At the LDA level, the (100) surface of CdSe (Pmmn) (10.8 Å film) (remark: doubtful: it includes the strain energy of another functional's geometry) shows a surface formation energy of 0.38 J m⁻².
At the PBEsol level, the (110) face of Hf5Se4 (I4/m, No. 87) (21.9 Å thick film) shows an electronic DOS in a window of about ±0.2 eV centered on the Fermi energy of 0.486 states/eV per atom.
At the MEAM (force field) level, the (100) face of TiNi3Al4 (I4/mmm, No. 139) (7.7 Å thick film) shows a surface formation energy of 1.55 J m⁻².
According to vdW-DF-C09, a sheet of Sr2SeBr2 (R-3m) (1 layer) has a cleavage energy of 0.24 J m⁻².
According to r2SCAN, the (110) face of HfS (hafnium monosulfide) (I41md, No. 109) (11.9 Å thick film) has a surface formation energy of 1.72 J m⁻².
At the PBEsol level, InSb-IV (Cmcm) shows an a-axis length of 6.022 angstrom, a unit-cell edge length b of 6.235 angstrom, a lattice parameter c of 17.28 angstrom, a mass per unit volume of 7.266 g cm⁻³, an average nearest-neighbour interatomic distance of 2.994 angstrom and a minimum interatomic distance of 2.956 angstrom. In the lab, InSb (zincblende, F-43m) shows a density of 5780 kg/m³ (298 K).
According to r2SCAN, Cr substituting for W in Hf2Ta2WC5 (R-3m) (1 in 4) has a spin polarization near the Fermi level of 7.86 %.
At the r2SCAN level, a (100) film of KNa2VSe4 (~11 Å thick, indexed on the ordered crystal's axes, outermost Se replaced by Te) shows an ionisation energy of 5.65 eV.
At the HSE06 level, the (100) face of Nb2Ti3C5 (C2/m, No. 12) (4.4 Å thick film) shows a work function φ of 4.12 eV.
According to HSE06+D3(BJ), AlB7N4P4 (Cm) (remark: doubtful: it includes the strain energy of another functional's geometry) has an enthalpy of formation of -0.37 eV atom⁻¹.
According to r2SCAN+D3(BJ), rubidium incorporated on the strontium sublattice (Rb_Sr) (4-fold site) in SrHfO3 (strontium hafnium oxide) (Cmcm, No. 63) (1 out of 8) (remark: doubtful: it includes the strain energy of another functional's geometry) has a substitutional energy of 5.11 eV.
At the r2SCAN level, Fe3PtPd2 (Pmmm) shows an electronic DOS in a window of about ±0.4 eV centered on the Fermi energy of 0.636 states/eV per atom, a spin polarization near the Fermi level of -60.15 % and a maximum spin magnetic moment on a single atom of 3.303 μB.